First-principles data

| Compound | System | Method | Remark | Fermi-referenced Mo 3d5/2 XPS binding energy calibrated to a single measured peak [eV] | ΔBE(Mo 3d5/2) vs. the substrate peak [eV] |
|---|---|---|---|---|---|
| pristine molybdenum (110) substrate | surface Mo atom (bonded to 2 H and 10 Mo; level with the adsorbate-free surface's top heavy atom; one of 2 alike) beside reacted H2 (split into 2 × H (on Mo)), adsorbed at a surface density of 0.89 × 10¹⁴ per cm² | PBEsol ΔSCF on r2SCAN+rVV10 geometries | other products may be lower | 227.80 | -0.10 |